According to r²SCAN on HSE06 geometries, Ta_Hf-Mg_Hf in baddeleyite-type hafnium oxide (charge 0, spin 1/2, about C1 symmetry, nucleus: Hf with 7 O at 2.04 to 2.23 Å, 2.23 Å from the atom with the most spin) (remark: this charge is never the stable one; the isotropic part lacks core polarization) has a ¹⁷⁷Hf isotropic hyperfine parameter a_iso of -15.5 MHz and a dipolar ¹⁷⁷Hf hyperfine coupling constant T (A∥ = a_iso + 2T) of -0.68 MHz.